DFT results

Q: What does DFT-r2SCAN give for siegenite (CoNi2S4) (12 GPa)?
A: The near-Fermi-level density of states (DOS, window half-width ≈ 0.4 eV) is 0.404 states/eV per atom.